Calculated properties

compound & space group & case & functional & remark & result \\
\hline
BeMgCd2Te3Se & Cm & - & GGA-PBEsol & doubtful & mean electronic relative permittivity 7.506; long-wavelength refractive index (mean over directions) 2.740 \\
ordered Mg$_{0.6}$Zn$_{0.4}$Te & I$\bar{4}$m2 & - & GGA-PBEsol & - & mean electronic relative permittivity 6.817; long-wavelength refractive index (mean over directions) 2.611 \\
RbHSe & P$\bar{1}$ & - & r²SCAN & - & mean electronic relative permittivity 2.858; long-wavelength refractive index (mean over directions) 1.691 \\
ScGaAlN$_3$ & I4mm & - & GGA-PBEsol & doubtful & mean electronic relative permittivity 9.662; long-wavelength refractive index (mean over directions) 3.108 \\
CsH$_2$As & Amm2 & - & r2SCAN+D3(BJ) & - & mean electronic relative permittivity 3.840; long-wavelength refractive index (mean over directions) 1.960 \\
RbMgCl$_3$ & Pm$\bar{3}$m & - & AK13 & - & mean electronic relative permittivity 2.383; long-wavelength refractive index (mean over directions) 1.544; birefringence (extraordinary less ordinary index) 0.000 \\
orthorhombic CsPbBr$_3$ & - & - & GGA-PBEsol & - & mean electronic relative permittivity 4.086; long-wavelength refractive index (mean over directions) 2.021 \\
SrMg2As2O8 & R-3 & - & r2SCAN+D3(BJ) & - & mean electronic relative permittivity 3.043; long-wavelength refractive index (mean over directions) 1.744; birefringence (extraordinary less ordinary index) -0.015 \\
LiNbS$_3$ & R3c & - & BLYP & doubtful & mean electronic relative permittivity 13.41; long-wavelength refractive index (mean over directions) 3.663 \\
Tl$_2$ZrCl$_4$IBr & Cm & (001) biaxial strain, ε = +4.5% & r²SCAN & - & mean electronic relative permittivity 3.792; long-wavelength refractive index (mean over directions) 1.947 \\
LiLu2NbO6 & R3 & - & SOGGA & - & mean electronic relative permittivity 4.394; long-wavelength refractive index (mean over directions) 2.096; birefringence (extraordinary less ordinary index) -0.067 \\
Ca3MgC8 & Immm & - & GGA-PBEsol & - & mean electronic relative permittivity 3.928; long-wavelength refractive index (mean over directions) 1.982 \\
Ag$_4$OSe & P4mm & - & r2SCAN+D3(BJ) & doubtful: it relaxed to a cell whose proportions differ from the given one's by over 8% & mean electronic relative permittivity 8.424; long-wavelength refractive index (mean over directions) 2.902 \\
MgZn$_2$Se$_3$ & Cmc2$_1$ & - & r2SCAN+D3(BJ) & - & mean electronic relative permittivity 5.495; long-wavelength refractive index (mean over directions) 2.344 \\
BaScAgTeSe2 & Cmc21 & - & GGA-PBEsol & doubtful & mean electronic relative permittivity 9.787; long-wavelength refractive index (mean over directions) 3.128 \\
P$_2$Te$_5$ & Fdd2 & - & r²SCAN & doubtful: it relaxed to a cell whose proportions differ from the given one's by over 8% & mean electronic relative permittivity 6.807; long-wavelength refractive index (mean over directions) 2.609 \\